At the DFT (r2SCAN) level, the Ta_Cu-B_i pair in copper in Fm-3m (supercell of 108 sites, pair distance 2.44 Å, 3 shared host neighbours, B with 6 neighbouring Cu) (remark: not checked against measurements; the lone B has another site of nearly the same energy) shows a binding energy of the complex (positive if association is favoured) of 0.445 eV.